{"compound": "Ti₂Te₂P", "system": "two-dimensional crystal", "method": "r2SCAN+D3(BJ)", "unit-cell edge length a [Å]": 3.622, "mean NN distance [Å]": 2.593, "vertical height h between the lowest and highest atoms [Å]": 6.280}
{"compound": "Be₂YNbSiGe", "space_group": "P-3m1, trigonal", "system": "2 + 2 superlattice", "method": "DFT-PBE", "ΔE_f [eV per atom]": -0.52}